Calculated properties

| Crystal | Space group | System | Method | Remark | Result |
|---|---|---|---|---|---|
| NaTa3O8 | #72 | point defect Na_{Ta}, site 8j at 0.24 0.26 0, in the growth that favours it most | r²SCAN with HSE06 band edges | - | formation energy at the VBM for charge state -4 13.66 eV |
| h-BN | P63/mmc | N on B's site next to N on B's site | PBE0 | - | association energy (N_{B}^+1 + N_{B}^+1 → (N_{B}-N_{B})^+2, positive means attraction) -1.19 eV; association energy (N_{B}^0 + N_{B}^+1 → (N_{B}-N_{B})^+1, positive means attraction) -0.11 eV; association energy (N_{B}^0 + N_{B}^0 → (N_{B}-N_{B})^0, positive means attraction) 0.08 eV |
| zinc blende boron arsenide | - | argon hopping between interstitial positions, neutral | CCSD(T) embedded in RPA+ | The region's orbitals weren't clearly set apart from the rest in both structures, so the two regions may not be alike; this method missed its lab check | three-dimensional diffusion barrier 1.72 eV |
| chalcopyrite AgAlS2 | I-42d | self-trapped electron | r2SCAN | no self-trapped carrier was found | E_ST 0.00 eV |
| (110) C4H8Cl2NpO3 surface | #15 | terminated by H (out of HC), with H, C, half a plane of H, half a plane of C, half a plane of H, C, O, C (out of HC) and O beneath, from the bulk band edges | HSE06 | - | electron affinity 3.93 eV |
| NaCrF6 | Pnma | (101) surface, ending in F over 2 F and Na2Cr | r²SCAN+U | - | surface energy γ 0.18 J m⁻² |
| (010) double perovskite La2ZnRhO6 surface | - | terminated by half a plane of O, with half a plane of O, La, O, ZnRh, O, La, 2 O, 2 O and La beneath | r2SCAN | - | surface energy γ 1.34 J m⁻² |
| cobalt antimony sulfide (CoSbS) | #198 | (110) facet, terminated by half a plane of S, with Co beneath | r2SCAN | - | outward displacement of the outermost S atoms relative to the slab centre -0.22 Å |
| InP | - | Cu migration by the interstitial mechanism, zinc-blende, charge +1 | RPA+ on r²SCAN's orbitals | - | three-dimensional diffusion barrier 0.66 eV |
| La3VO6 | Cmc21 | (221) surface, ending in 2 O over O and LaVO2 and, on the other side, ending in O over O and O | r²SCAN+U | - | averaged surface energy E_surf 0.79 J m⁻²; energy of filled surface states above the top of the valence band 0.39 eV; average tensile surface stress (τ_11 + τ_22)/2 0.8 N/m |
| hexagonal La2O3 | P-3m1 | Si on La's site next to a vacancy of La | r2SCAN | the host may rearrange around Si_La–v_La(+1); the host may rearrange around Si_La–v_La(0); Si_La–v_La can rearrange into a lower defect | metastable (+1/0) defect level above the top of the valence band 0.64 eV |
| Ba3SrRu2O9 | C2/c | (010) surface, ending in 2 Ba (out of Ba2Ru2) over 2 O, 2 O, 2 Ru (out of Ba2Ru2) and 4 O, from the bulk band edges | r2SCAN | - | ionization potential (IP) 3.41 eV |
| Ba3Sr4O7 | Immm | K on Ba's site, site 4i at 0 0 0.15 | r²SCAN with HSE06 band edges | further charges may be stable | unpaired-spin count for q = 0 1; unpaired-spin count for q = -1 0.00 |
| (001) Cu3Nb2O8 surface | #2 | terminated by half a plane of Cu, with O beneath | r2SCAN | - | surface energy γ 0.77 J m⁻² |
| bytízite (Cu3SbSe3) | - | point defect Te_{Sb}, in the growth that favours it most | r²SCAN with HSE06 band edges | further charges may be stable | formation energy at the VBM for charge state +1 0.81 eV; formation energy at the VBM for charge state -1 1.76 eV |
| 4H-silicon carbide | - | Ti_{Si}-N_{i} | r2SCAN | Ti_Si–N_i can rearrange into a lower defect | (+2/+1) defect level above the top of the valence band 0.02 eV; (+1/0) defect level above the top of the valence band 0.32 eV; (0/−1) defect level above the top of the valence band 1.08 eV |
| (100) La4O4Se2S surface | #38 | terminated by half a plane of LaO, with Se beneath, from the bulk band edges | HSE06 | - | ionization potential (IP) 5.12 eV |
| ErMg2 | P63/mmc | (0001) surface, ending in half a plane of Mg over Er | r2SCAN | - | outward displacement of the outermost Mg atoms relative to the slab centre -0.15 Å |
| β-gallium oxide | #12 | Al_{Ga}-N_{O} | PBE0 | Al_Ga–N_O(+5) may not be converged; Al_Ga–N_O(+4) has rearranged away from the named sites; the host may rearrange around Al_Ga–N_O(+4); the host may rearrange around Al_Ga–N_O(+5) | (+5/+4) defect level above the top of the valence band 0.99 eV |
| LaTixY1−xO3 (x = 0.75) | #62 | substitutionally disordered alloy | r²SCAN+U | - | mean abs. μ_spin in Ti spheres 0.66 μ_B |
| (001) C14H13AgBF4N5 surface | #2 | terminated by H (out of CH), with H (out of AgH), Ag (out of AgH), C (out of CH) and C beneath, from the bulk band edges | HSE06 | - | ionization potential (IP) 5.75 eV |
| Lu5GaS9 | #2 | - | r²SCAN with HSE06 band edges | - | p-type limit of E_F − E_V 0.70 eV; n-type doping limit (E_CBM − E_F) 0.15 eV |
| Ag2BeSnSe4 | #82 | point defect Va_{Sn} | r²SCAN+rVV10 with HSE06 band edges | further charges may be stable | ZPL position for electron capture by a center of charge +1 0.98 eV; reorganization energy for electron capture by the q = +1 defect 0.35 eV; average phonon energy for electron capture in charge state +1 24 meV; classical electron capture barrier for charge state +1 0.28 eV; E_em (radiative e⁻ capture, initial charge +1) 0.63 eV; full width at half maximum of the emission band at room temperature for electron capture at charge +1 0.33 eV |
| (110) C20H26CoF8N4O10 surface | #2 | terminated by half a plane of H, with F (out of OFH), O (out of COH), H (out of H2N), F (out of FH2), COH (out of C2OH), O, CoC2, O, C2O (out of C2OH) and FH2 beneath, from the bulk band edges | r²SCAN+rVV10 | - | electron affinity 2.83 eV |